Mn2(CO)10 adsorbate on a hydroxylated α-Al2O3(0001) surface with a bridging OH coverage of 15.3 per nm², molecular adsorption, coverage 0.73 nm⁻² by ωB97M-V//r²SCAN+rVV10 (remark: not checked against measurements) => adsorption energy (negative if bound) -0.67 eV
Hf(MeCp)2Me(OMe) adsorbed on α-cristobalite SiO2(101) with 4.9 single silanols per nm², coverage 0.61 per nm², intact by ωB97M-V//r²SCAN+rVV10 (remark: the same calculation in r2SCAN+rVV10 missed its lab check) => adsorption energy (negative if bound) -1.19 eV
TiI4 on a clean silicon (100) surface, p(2×2) reconstruction with asymmetric (buckled) dimers, molecular adsorption, coverage 0.85 nm⁻² by ωB97M-V//r²SCAN+rVV10 (remark: the same calculation in r2SCAN+rVV10 missed its lab check; at best metastable, as a reacted form is lower in r2SCAN+rVV10) => adsorption energy (negative if bound) -3.59 eV
tBuOH adsorbed on fluorinated monoclinic HfO2(-111), with 18.3 F per nm², coverage 0.76 per nm², intact by HSE06-D3//r²SCAN+rVV10 (remark: not checked against measurements; the surface is metastable, as it has a lower form; a bond of the surface opens) => adsorption energy (negative if bound) -1.44 eV
MoF6(ads) on F-precovered Mo(110) with an F areal density of 7.1 × 10^14 cm⁻², slab cell with a surface area of 1.12 nm² by optB88-vdW//rev-vdW-DF2 (remark: the same calculation in rev-vdW-DF2 missed its lab check on clean surfaces; the layer rearranges into a higher form than its reference, and a lower one may exist; an adsorbed state may be short-lived) => adsorption energy (negative if bound) -2.07 eV, change in adsorption energy from the clean surface (positive if weaker) 0.74 eV
MoF6 on a β-Si3N4(0001) substrate with NH2 and NH areal densities of 6.0 and 6.0 nm⁻², respectively, molecular adsorption, coverage 0.67 nm⁻² by r²SCAN+rVV10 (remark: not checked against measurements; the gap nearly closes, so it's sensitive to the cell and method; at best metastable, as a reacted form is lower in r2SCAN+rVV10) => adsorption energy (negative if bound) -1.09 eV